Computed values

* BuPO3H2 adsorbed on TiN(111), with a full layer of NH in the places of the next N, molecular adsorption, coverage 0.68 nm⁻²: r2SCAN+rVV10 (remark: not checked against measurements; an idealized termination) adsorbate binding energy Eb (more negative = stronger binding) -1.01 eV
* OH⁻ + SiCl fragmentation channel in DEA to gaseous SiCl(OH): PBE0-D3(BJ)//ωB97X-D3(BJ) (remark: not checked against measurements) thermodynamic threshold energy at 0 K 3.55 eV
* FeF2⁺ formation from gas-phase FeF3 (e⁻ + FeF3 → FeF2⁺ + F + 2e⁻): r2SCAN-D4//ωB97X-D3(BJ) (remark: not checked against measurements) thermodynamic threshold energy at 0 K 14.32 eV
* amorphous indium zinc oxide with an atomic In:Zn ratio of 1:3, O atom (bonded to 2 In and 2 Zn; 2.94 Å from the defect) at an O vacancy (charge +2; the missing O was bonded to 2 In and 2 Zn; nearest metals In at 2.2 Å, Zn at 2.5 Å, Zn at 2.5 Å, In at 2.7 Å and In at 3.2 Å): HSE06 on r2SCAN geometries (remark: such values missed their lab check; a learned potential made the glass) ¹⁷O quadrupole coupling constant (C_Q) -3.34 MHz
* reaction Rh(EtCp)(cod)* → Rh(cod)* + (EtCp)* on Rh(211), cod: 1,5-cyclooctadiene: rev-vdW-DF2 (remark: the barrier may be far too high, as the path may not begin at the reactant's lowest pose) breaking Rh-C bond distance at the TS 2.27 angstrom, TS imaginary mode frequency with a frozen slab (absolute value) 146 cm^-1, net adsorbate charge at the transition state from Bader analysis -0.20 e, ΔZPE‡ (forward) -0.06 eV
* amorphous InGaZnO4, In atom (bonded to 4 O; to 5 O without the defect; 2.70 Å from the defect) at interstitial H (charge -1; as a hydroxyl; nearest metals Zn at 2.6 Å, Ga at 2.7 Å, In at 2.7 Å, Zn at 2.8 Å and Ga at 2.8 Å): r²SCAN (remark: such values missed their lab check, which had only other elements; a learned potential made the glass; metals trap two of the electrons, and in HSE06 such forms are almost never as stable as charge +1) QCC C_Q for In-115 -229 MHz, η (EFG) 0.54
* gas-phase reaction BiH2(NEt2) → BiH3 + EtN=CHMe: CCSD(T)//PBE0-D3(BJ) (remark: not checked against measurements) one-step activation enthalpy at 298 K 248.4 kJ mol⁻¹
* gaseous CdH⁻, anion of: cadmium monohydride: ωB97M-V//ωB97X-D3(BJ) GS spin multiplicity 1
* the aqueous conversion of [Zn(C2H4NO2)(H2O)4]⁺ (octahedral, singlet, ligand bound by 1 amine N and 1 carboxyl O) to [Zn(C2H4NO2)(H2O)3]⁺ (trigonal bipyramidal, singlet, ligand bound by 1 amine N and 1 carboxyl O), balanced by liquid water; ligand, in any protonation state: glycinate: PBE0-D3(BJ)/SMD//B3LYP-D4 with no outer waters (remark: not checked against measurements) standard ΔG at 25 °C 1.2 kJ mol⁻¹
* NH3 adsorbed on a free sheet of graphene, coverage 0.77 per nm², intact: rev-vdW-DF2//r2SCAN+rVV10 adsorbate binding energy Eb (more negative = stronger binding) -0.13 eV
* GaN, lithium substituting for gallium, charge -1, spin 1/2, about C3v symmetry, nucleus: N with 3 Ga at 1.94 Å, with the most spin: DD-PBE0 on HSE06 geometries ¹⁴N Fermi contact hyperfine constant 26.9 MHz, axial part b of the ¹⁴N hyperfine interaction (A∥ = a_iso + 2b) 35.1 MHz, CQ(¹⁴N) 4.00 MHz, net spin within the atom's Voronoi cell 0.751 electrons
* reaction Ir(acac)(CO)2(g) → Ir(s) + C2H4(g) + 1/2 C2H2(g) + 4 CO(g) + H2(g), acac: acetylacetonate: optB88-vdW//rev-vdW-DF2 (remark: this method missed its lab check, putting depositions too far uphill) reaction energy from total electronic energies 5.74 eV, ΔG_rxn (200 °C, each gas at 1 bar) 1.25 eV, ΔG_rxn (300 °C, each gas at 1 bar) 0.44 eV, ΔG_rxn (400 °C, each gas at 1 bar) -0.37 eV
* an O vacancy in amorphous Ga-Zn oxide (Ga:Zn = 2:1), mean over samples: HSE06 + transition-state theory with r2SCAN prefactors (remark: a learned potential made the glass; not checked against measurements) activation energy of the defect diffusion coefficient, charge +2, 100–400 °C 1.56 eV
* cubic Sc2O3, interstitial chromium atom, atoms exchanged with reservoirs of the pure elements: r2SCAN with HSE06 band edges (remark: a lower state may be missing; an unsure finite-size correction; not checked against measurements) formation energy with the Fermi level at midgap 1.65 eV, equilibrium charge state for a mid-gap Fermi level 3 e
* amorphous form of Ga2O3, Ga atom (bonded to 5 O at 1.89 to 2.02 Å), non-defective cell, melt-quench realization 1: LAK on r2SCAN geometries (remark: such values missed their lab check; a learned potential made the glass) ⁷¹Ga quadrupole coupling constant (C_Q) 18.4 MHz
* gaseous SnH3(SiMe3), name: trihydrido(trimethylsilyl)tin: ωB97M-V without VV10//ωB97X-D3(BJ) permanent electric dipole moment 1.90 D